DFT results

compound, case, theory, remark, dissociation energy at 0 K [eV]
the gas-phase dissociation RuCpMe⁻ → RuMe⁻ + Cp, -, ωB97M-V//ωB97X-D3(BJ), not checked against measurements; a ground state's spin is unsure; spin-contaminated, 3.55
the gas-phase dissociation AsH(iPr)⁻ → AsH⁻ + iPr, -, ωB97M-V//ωB97X-D3(BJ), not checked against measurements, 2.27
gas-phase dissociation SiH3(Me-amd)⁺ (rearranged) → SiH2(Me-amd) + H⁺, "Me-amd: N,N'-dimethylacetamidinato", ωB97M-V//ωB97X-D3(BJ), not checked against measurements, 10.09
the gas-phase dissociation ZnMe(SiH3)⁻ → Zn(SiH3)⁻ + CH3, -, ωB97M-V//ωB97X-D3(BJ), not checked against measurements; the ion is at best metastable, 1.65
gas-phase dissociation AsH2(NEtMe)⁺ → AsH2 + NEtMe⁺ (rearranged), -, ωB97M-V//ωB97X-D3(BJ), not checked against measurements; the ion is at best metastable, -0.26
gas-phase dissociation ZrCpBr3⁺ → ZrBr3 + Cp⁺, -, ωB97M-V//ωB97X-D3(BJ), not checked against measurements, 3.34
fragmentation pathway [CoF2Cl]⁺ → CoF2 + [Cl]⁺ (gas phase), -, ωB97M-V//ωB97X-D3(BJ), not checked against measurements; a ground state's spin is unsure, 2.96
the gas-phase dissociation TaO2Br⁻ → TaO2 + Br⁻, -, ωB97M-V//ωB97X-D3(BJ), not checked against measurements, 3.49